Simulation summary

Within r2SCAN (VASP), the Ni interstitial at an extrinsic (111) SF in Ge in Fd-3m (charge state 0, relative to its most stable bulk site) (remark: not checked against measurements) is found to have a site energy (0.0 Å from the fault's middle, beside 6 Ge) of -0.020 eV, a site energy (1.6 Å from the fault's middle, beside 6 Ge) of -0.107 eV, a site energy (3.3 Å from the fault's middle, beside 6 Ge) of -0.160 eV and a site energy (9.9 Å from the fault's middle, beside 6 Ge) of 0.003 eV.
Si substituting for In at an intrinsic stacking fault (ISF) on (111) in InP in F-43m (charge q = +1, vs. the same site in the bulk on the polar fault's lower-energy side) was studied in r2SCAN (VASP) (remark: not checked against measurements; uncertain by about 0.005 eV from the potential step across the fault), where its site energy (0.4 Å from the fault's middle towards the cation face, in hexagonal stacking) equals 0.033 eV, its site energy (3.0 Å from the fault's middle towards the anion face, in hexagonal stacking) equals 0.062 eV, its site energy (3.9 Å from the fault's middle towards the cation face, in cubic stacking) equals -0.007 eV and its site energy (10.7 Å from the fault's middle towards the cation face, in cubic stacking) equals 0.000 eV.
Substitutional Tl on the Si site at the (4,4) quadruple Shockley stacking fault on the (0001) plane in SiC in P63mc (polytype 4H, Zhdanov indices listed towards the silicon face, defect charge -1, with respect to its bulk h site on whichever side of the polar fault is lower in energy) was studied in HSE06 on r2SCAN geometries (VASP) (remark: not checked against measurements; uncertain by about 0.01 eV from the potential step across the fault), where its site energy (0.9 Å from the fault's middle towards the anion face, in hexagonal stacking) equals 0.119 eV and its site energy (1.6 Å from the fault's middle towards the cation face, in cubic stacking) equals 0.214 eV.
Ge substituting for As at the (111) coherent twin boundary in GaAs in F-43m (rotation-type twin, net charge -1, vs. the equivalent bulk site on whichever side of the polar fault is lower in energy) was studied in HSE06 on r2SCAN geometries (VASP) (remark: not checked against measurements; uncertain by about 0.005 eV from the potential step across the fault), where its site energy (1.2 Å from the fault's middle towards the cation face, in hexagonal stacking) equals 0.012 eV, its site energy (2.1 Å from the fault's middle towards the anion face, in cubic stacking) equals 0.006 eV and its site energy (4.5 Å from the fault's middle towards the cation face, in cubic stacking) equals 0.001 eV.
Within r2SCAN (VASP), Bi substituting for Si at an intrinsic stacking fault (ISF) on (111) in Si in Fd-3m (defect charge 0, associated carrier present (high-doping regime), vs. its site in the bulk) (remark: not checked against measurements) is found to have a site energy (0.4 Å from the fault's middle, in hexagonal stacking) of -0.114 eV, a site energy (2.8 Å from the fault's middle, in hexagonal stacking) of -0.026 eV, a site energy (3.6 Å from the fault's middle, in cubic stacking) of -0.041 eV, a site energy (5.9 Å from the fault's middle, in cubic stacking) of 0.023 eV and a site energy (9.8 Å from the fault's middle, in cubic stacking) of -0.002 eV.
Pd on Al's site at the intrinsic stacking fault on (111) in Al in Fm-3m (relative to its site in the bulk) was studied in RPBE on rescaled r2SCAN geometries (VASP) (remark: not checked against measurements), where its site energy (1.2 Å from the fault's middle, in hexagonal stacking) equals 0.055 eV, its site energy (3.5 Å from the fault's middle, in cubic stacking) equals 0.074 eV and its site energy (5.8 Å from the fault's middle, in cubic stacking) equals -0.047 eV.
Ca substituting for Al at an intrinsic stacking fault (ISF) on (111) in AlSb in F-43m (charge q = -1, vs. the same site in the bulk on the polar fault's lower-energy side) was studied in HSE06 on r2SCAN geometries (VASP) (remark: not checked against measurements; uncertain by about 0.005 eV from the potential step across the fault), where its site energy (0.5 Å from the fault's middle towards the cation face, in hexagonal stacking) equals -0.118 eV and its site energy (3.1 Å from the fault's middle towards the anion face, in hexagonal stacking) equals -0.043 eV.
Within PBEsol on rescaled r2SCAN geometries (VASP), Sb substituting for P at an intrinsic stacking fault (ISF) on (111) in GaP in F-43m (charge state 0, relative to its bulk site) (remark: not checked against measurements) is found to have a site energy (0.4 Å from the fault's middle towards the anion face, in hexagonal stacking) of -0.037 eV and a site energy (2.8 Å from the fault's middle towards the cation face, in hexagonal stacking) of -0.028 eV.